DFT results

triclinic Ag2HgSiSeTe3 in P1, No. 1; WC (remark: doubtful: it includes the strain energy of another functional's geometry); energy difference ΔE with respect to the Cm arrangement having 67% dissimilar-atom pairs: 52.34 meV/atom
triclinic Fe3Co6Ni2Pd4 in P1, No. 1; HSE06 hybrid DFT (remark: doubtful: it includes the strain energy of another functional's geometry); energy difference ΔE with respect to the Cm arrangement having 67% dissimilar-atom pairs: -7.679 meV/atom